{"formula": "HCl* → Cl* + H* dissociation on Si-terminated RhSi(011) (MnP type, axes b < a < c)", "xc": "rev-vdW-DF2", "remark": "not checked against measurements", "ΔE_rxn (species adsorbed separately) [eV]": -1.31}
{"formula": "InGaZnO4 (R3m) with Ta on 25% of the In sites (3.1×10²¹ cm⁻³)", "case": "crystal with Ga and Zn in separate layers, periodic array of neutral dopants, at the undoped r2SCAN lattice, no spin-orbit coupling", "xc": "HSE06 on r2SCAN geometries", "remark": "not checked against measurements; one dopant per cell can't show mixed charge states", "number of conduction electrons per impurity atom": 1}
{"formula": "B1 magnesium oxide", "case": "boron-for-magnesium substitution (BMg), q = +1, B relaxed off-site, no electron–phonon scattering, defect density 1e20 cm⁻³", "xc": "HSE06 (partly with r2SCAN force constants) + T-matrix and Boltzmann transport", "remark": "the same calculation in r2SCAN missed its lab check on dopants that give free carriers; the defect's scattering is probably a little low", "κ_lat at 300 K with boundary scattering (L = 20 nm) [W/m·K]": 15.6, "κ_lat at 300 K with boundary scattering (L = 100 nm) [W/m·K]": 24.0, "κ_lat at 300 K with boundary scattering (L = 1000 nm) [W/m·K]": 32.6}
{"formula": "bare Cu(111)", "case": "reaction HfCl4 → HfCl3* + Cl* at a full inhibitor layer of acetic acid (bound by AcOH → C2H3O2* + ½ H2; 6.7 per nm²), 1.48 nm² cell", "xc": "optB88-vdW//r2SCAN+rVV10", "remark": "not checked against measurements; from a constrained structure, not a true saddle; the inhibitors move aside, over an unknown barrier; the top may be a constrained point on the way into the layer", "ΔE‡ relative to the separated reactants [eV]": -0.57, "ETS(inhibited) − ETS(uninhibited), each at its best site [eV]": 0.13}
{"formula": "low-density non-crystalline InGaZnO₄ (mass density 5.24 g/cm³)", "case": "In atom (neighbours O at 1.98, 2.05, 2.11 and 2.20 Å; nearest metal Zn at 3.26 Å; 2.74 Å from the defect) at interstitial H (charge 0; as H on metal; nearest metals Zn at 1.8 Å, In at 2.7 Å, In at 3.0 Å, Zn at 3.4 Å and Zn at 3.5 Å)", "xc": "LAK on r2SCAN geometries", "remark": "a learned potential made the glass; the isotropic part lacks core polarization; this form is never the stable one in HSE06", "a_iso(¹¹⁵In) [MHz]": -68.6, "principal value of A(¹¹⁵In) with the smallest magnitude [MHz]": -67.2, "¹¹⁵In A-tensor principal value (middle by absolute value) [MHz]": -68.1, "largest-magnitude principal value of the ¹¹⁵In hyperfine tensor [MHz]": -70.3}
{"formula": "NH₂/NH-terminated β-Si₃N₄(0001) (6.0 NH₂ nm⁻², 6.0 NH nm⁻²)", "case": "reaction N-H* + N-SiH3* → (N)2SiH2* + H2 (later ligand exchange; following N-H* + SiH3(NiPr2) → N-SiH3* + HNiPr2; the grafted Si is bonded to one NH of the surface), 1.50 nm² simulation cell", "xc": "rev-vdW-DF2//r2SCAN+rVV10", "remark": "r2SCAN+rVV10 missed its lab check on barriers", "activation energy Ea [eV]": 2.12, "reverse activation energy from the adsorbed products [eV]": 2.11}
{"formula": "clean (110) surface of molybdenum", "case": "reaction C6H13* + H2 → C6H14 + H* at a full inhibitor layer of hexanethiol (bound by HexSH → C6H13* + S* + ½ H2; 2.6 per nm²), at a gas pressure of 10 Pa, in a 1.54 nm² simulation cell", "xc": "transition-state theory on rev-vdW-DF2//r2SCAN+rVV10", "remark": "r2SCAN+rVV10 missed its lab check on layers' densities and losses; the loss may only thin the layer", "log10(r_net / s⁻¹) per site at 150 °C, competing reactions neglected": 0.3, "log10(r_net / s⁻¹) per site at 250 °C, competing reactions neglected": 0.9, "log10(r_net / s⁻¹) per site at 350 °C, competing reactions neglected": 1.2, "log10(r_net / s⁻¹) per site at 450 °C, competing reactions neglected": 1.5}
{"formula": "elementary step *OH → *H + *O on Co(0001)", "xc": "optB88-vdW//rev-vdW-DF2", "remark": "not checked against measurements", "ΔE_rxn (species adsorbed separately) [eV]": -0.29}
{"formula": "(101) face of α-cristobalite (SiO₂) bearing 4.9 NH₂ per square nanometre", "case": "reaction N-H* + InMe3 → N-InMe2* + CH4 (first ligand exchange), computational cell spanning 1.63 nm^2", "xc": "r2SCAN+rVV10", "remark": "this method missed its lab check on barriers; the surface is metastable, as it has a lower form", "E(TS) − E(adsorbed reactants) [eV]": 1.26, "saddle-point energy relative to the reactant asymptote [eV]": 0.12, "reverse activation energy relative to the adsorbed products [eV]": 1.58}
{"formula": "gas-phase reaction HfCp2Cl2 + cyclo[OSiH2OSiH2] → Hf(OSiH2OSiH2Cl)Cp2Cl", "case": "second reactant: a molecular model of a siloxane ring of two Si; surface modeled: silica", "xc": "PW6B95-D3(BJ)//ωB97X-D3(BJ)", "remark": "not checked against measurements", "ΔH of reaction at 298 K [kJ/mol]": -116.3}
{"formula": "amorphous indium gallium zinc oxide with an atomic ratio of In:Ga:Zn = 1:1:2", "case": "O atom (of those within 4 Å) whose 1s level changes most at an O vacancy (charge 0)", "xc": "r2SCAN ΔSCF", "remark": "not checked against measurements; a learned potential made the glass; some sites may ionize in a larger cell; some sites aren't minima in HSE06; some sites include a lasting rearrangement of the glass", "mean shift in O 1s core-electron binding energy (ΔCEBE) across 21 sites, measured from the oxygen average in the defect-free film [eV]": -0.18, "XPS binding-energy shift of O 1s from the oxygen average in the defect-free film (lowest value among 21 sites) [eV]": -1.13, "ΔBE(O 1s) relative to the O mean in the defect-free film (max of 21 sites) [eV]": 0.76, "O 1s ΔBE spread (1σ over 21 sites) [eV]": 0.46, "mean O 1s core-level binding-energy shift over the 4 sites bonded to 1 In, 1 Ga and 2 Zn (relative to the O mean in the defect-free film) [eV]": -0.10, "O 1s XPS binding energy shift from the oxygen average of the defect-free film, mean of the 3 sites coordinated to 1 In and 3 Zn [eV]": -0.15}
{"formula": "clean Si(001)-(2×1) with one subsurface Ga atom just below the reaction site", "case": "reaction PH3(g) → PH2* + H* (dissociative adsorption) at the two atoms of one dimer (bare Si and bare Si), 2.36 nm² simulation cell", "xc": "r2SCAN+rVV10", "P-Si internuclear distance across the new bond in the optimized product structure [Å]": 2.27, "H-Si internuclear distance across the new bond in the optimized product structure [Å]": 1.49}
{"formula": "the first intermediate in the aqueous cleavage of the Si-O bond of Si(OH)3-OSiH3 (a cluster model of SiO2) by water", "case": "3 further explicit waters, in pure water, associative path; at this point: adduct", "xc": "ωB97M-V/SMD//B3LYP-D4", "Si-O WBO (bond to leaving group)": 0.62, "intrinsic atomic orbital (IAO) charge on the Si center [e]": 1.88, "leaving O atom charge (IAO) [e]": -1.04}
{"formula": "the reaction C2H5* → C2H4* + H* on Al-terminated RuAl(100)", "xc": "rev-vdW-DF2", "remark": "not checked against measurements", "ΔE_rxn (species adsorbed separately) [eV]": 0.47}
{"formula": "V_O containing one H in amorphous In_1Ga_3Zn_6O_x", "case": "two H–Zn bonds (1.64 Å, 1.75 Å), first O neighbour of H at 2.68 Å, defect in the +1 charge state", "xc": "r²SCAN", "remark": "a learned potential made the glass; this method's wavenumbers just missed their lab check", "highest harmonic wavenumber of H [cm-1]": 1477, "net charge on H by Bader partitioning [e]": -0.42}
{"formula": "gas-phase reaction Si(NMe2)3(OEt) → Si(NMe2)3 + OEt", "xc": "ωB97M(2)//PBE0-D3(BJ)", "remark": "not checked against measurements", "bond dissociation enthalpy at 298 K [kJ/mol]": 510.5}